SevenNet-0 (machine-learned potential) predicts that AgLiGeO3 [P212121, no. 19] (remark: doubtful: the cell and its end members may not have kept one structure) has a ΔH_mix relative to Ag2GeO3 (P212121) and Li2GeO3 (P212121) of -6.508 meV per atom.